Calculated properties

| formula | theory | interface energy [J/m²] |
|---|---|---|
| PdCoO2 in contact with Ga2AsSb (001) | r2SCAN meta-GGA | -1.83 |
| Bi in contact with Ga2AsSb (110) | r2SCAN meta-GGA | 0.443 |
| Lu in contact with AlAs (001) | r2SCAN meta-GGA | -2.26 |
| Ir in contact with Ga2AsP (110) | r2SCAN meta-GGA | 0.672 |
| Sr5Ge3 in contact with SiGe (110) | r2SCAN meta-GGA | 0.463 |
| LaSi2 on InAlP2(001) | r2SCAN meta-GGA | -0.137 |
| Y3Si5 in contact with Ge (111) | r2SCAN meta-GGA | -0.384 |
| WSi2 in contact with SiGe (001) | r2SCAN meta-GGA | 1.67 |
| Er in contact with ZnS (001) | r2SCAN meta-GGA | -3.79 |
| Ag in contact with Si (111) | r2SCAN meta-GGA | 0.678 |
| HfB2 in contact with BeTe (110) | r2SCAN meta-GGA | 1.95 |
| Rh2Si in contact with ZnS (001) | r2SCAN meta-GGA | 1.43 |
| Sc3Si5 in contact with GaP (110) | r2SCAN meta-GGA | 0.225 |
| Ta in contact with CdS (0001) | r2SCAN meta-GGA | -0.320 |
| Rh in contact with Cd2SeTe (110) | r2SCAN meta-GGA | 0.916 |
| NbC in contact with InGaAs2 (110) | r2SCAN meta-GGA | 0.828 |